At the LAK on r²SCAN geometries level, a Ga atom (bonded to 4 O; to 5 O without the defect; 2.78 Å from the defect) at interstitial H (charge -1; as a hydroxyl; nearest metals Ga at 2.6 Å, Ga at 2.6 Å, Ga at 2.8 Å, Ga at 2.9 Å and Ga at 3.1 Å) in non-crystalline Ga<sub>2</sub>O<sub>3</sub> (remark: such values missed their lab check; a learned potential made the glass; metals trap two of the electrons, and in HSE06 such forms are almost never as stable as charge +1; includes a lasting rearrangement of the glass) shows a NQCC C_Q for Ga-71 of 26.1 MHz.
At the LAK on r²SCAN geometries level, a Ga atom (bonded to 4 O; 3.89 Å from the defect) (the higher in coupling of 2 such) at an O vacancy holding two H (charge 0; as two H on metals; the missing O was bonded to 4 In; nearest metals In at 1.9 Å, In at 2.2 Å, In at 2.4 Å, In at 2.4 Å and Ga at 3.4 Å) in In-Ga-Zn oxide (amorphous, 3:1:2 metal atomic ratio) (remark: such values missed their lab check; a learned potential made the glass) shows a NQCC C_Q for Ga-71 of 21.0 MHz.
At the LAK on r²SCAN geometries level, a Ga atom (bonded to 4 O; 3.17 Å from the defect) at interstitial H (charge +1; as a hydroxyl; nearest metals Ga at 2.5 Å, In at 2.7 Å, Ga at 2.9 Å, Ga at 3.2 Å and In at 3.2 Å) in indium gallium oxide (amorphous, 3 In per 1 Ga) (remark: such values missed their lab check; a learned potential made the glass) shows a NQCC C_Q for Ga-71 of -18.4 MHz.
According to DFT-r2SCAN, a Ga atom (bonded to 4 O at 1.81 to 1.89 Å) (the lower in coupling of 2 such) in amorphous InGaZnO4 of low density (4.75 g/cm³) (defect-free, quenched sample 7) (remark: such values missed their lab check; a learned potential made the glass) has a NQCC C_Q for Ga-71 of -17.0 MHz and an EFG tensor asymmetry of 0.41.
According to LAK on r²SCAN geometries, a Ga atom (neighbours O at 1.83, 1.89, 2.01 and 2.16 Å; H at 1.58 Å; nearest metal In at 2.90 Å; 1.58 Å from the defect) at an O vacancy holding one H (charge +1; as H on metal; the missing O was bonded to 1 Ga and 3 Zn; nearest metals Ga at 1.7 Å, Zn at 1.9 Å, Zn at 2.5 Å, Zn at 2.6 Å and Zn at 3.2 Å) in In-Ga-Zn oxide (amorphous, 1:1:4 metal atomic ratio) (remark: such values missed their lab check; a learned potential made the glass; includes a lasting rearrangement of the glass) has a NQCC C_Q for Ga-71 of -20.9 MHz and an EFG tensor asymmetry of 0.85.
According to LAK on r²SCAN geometries, a Ga atom (with a share of the trapped electrons; neighbours O at 1.87, 1.88 and 2.03 Å; nearest metal In at 2.68 Å; 3.89 Å from the defect) at interstitial H (charge -1; as a hydroxyl; nearest metals Ga at 2.4 Å, Ga at 2.5 Å, Ga at 2.5 Å, Ga at 2.8 Å and In at 2.9 Å) in indium gallium oxide (amorphous, 1 In per 1 Ga) (remark: such values missed their lab check; a learned potential made the glass; it may ionize in a larger cell; metals trap two of the electrons, and in HSE06 such forms are almost never as stable as charge +1; includes a lasting rearrangement of the glass; the sign means little, as η is near 1) has a NQCC C_Q for Ga-71 of -25.7 MHz and an EFG tensor asymmetry of 0.86.
At the r²SCAN with semicore states level, a Ga atom (bonded to 4 O at 1.84 to 1.90 Å) in amorphous In-Ga-Zn oxide (In:Ga:Zn = 2:2:1) (defect-free, quenched sample 3) (remark: such values missed their lab check; a learned potential made the glass; the sign means little, as η is near 1) shows a NQCC C_Q for Ga-71 of 14.3 MHz.
At the HSE06 on r²SCAN geometries level, a Ga atom (bonded to 4 O; 3.69 Å from the defect) at interstitial H (charge +1; as a hydroxyl; nearest metals Zn at 2.2 Å, Zn at 2.4 Å, Ga at 2.4 Å, Zn at 2.5 Å and Zn at 2.5 Å) in amorphous In-Ga-Zn oxide (In:Ga:Zn = 1:3:2) (remark: such values missed their lab check; a learned potential made the glass) shows a NQCC C_Q for Ga-71 of 16.7 MHz.
At the HSE06 on r²SCAN geometries level, a Ga atom (bonded to 4 O; 3.15 Å from the defect) at interstitial H (charge -1; as H on metal; nearest metals Zn at 1.6 Å, Ga at 2.6 Å, Ga at 2.7 Å, Ga at 3.1 Å and Ga at 3.1 Å) in In-Ga-Zn oxide (amorphous, 2:3:1 metal atomic ratio) (remark: such values missed their lab check; a learned potential made the glass; usually not the lowest form at this charge) shows a NQCC C_Q for Ga-71 of -19.8 MHz.
According to DFT-r2SCAN, a Ga atom (bonded to 5 O at 1.87 to 2.04 Å) in amorphous In-Ga oxide (In:Ga = 1:2) (defect-free, quenched sample 2) (remark: such values missed their lab check; a learned potential made the glass) has a NQCC C_Q for Ga-71 of -13.2 MHz and an EFG tensor asymmetry of 0.43.
At the LAK on r²SCAN geometries level, a Ga atom (bonded to 4 O; 3.73 Å from the defect) at interstitial H (charge -1; as a hydroxyl; nearest metals Zn at 2.5 Å, Ga at 2.5 Å, In at 2.6 Å, Zn at 2.6 Å and Zn at 2.9 Å) in In-Ga-Zn oxide (amorphous, 1:3:6 metal atomic ratio) (remark: such values missed their lab check; a learned potential made the glass; metals trap two of the electrons, and in HSE06 such forms are almost never as stable as charge +1; includes a lasting rearrangement of the glass) shows a NQCC C_Q for Ga-71 of -15.3 MHz.
According to LAK on r²SCAN geometries, a Ga atom (bonded to 4 O; 3.78 Å from the defect) at an O vacancy holding one H (charge -1; as H on metal; the missing O was bonded to 2 Ga and 2 Zn; nearest metals Ga at 1.5 Å, Ga at 1.6 Å, Zn at 1.9 Å, Zn at 2.4 Å and Zn at 2.9 Å) in gallium zinc oxide (amorphous, 1 Ga per 1 Zn) (remark: such values missed their lab check; a learned potential made the glass; metals trap two of the electrons, and in HSE06 such forms are almost never as stable as charge +1) has a NQCC C_Q for Ga-71 of -15.4 MHz.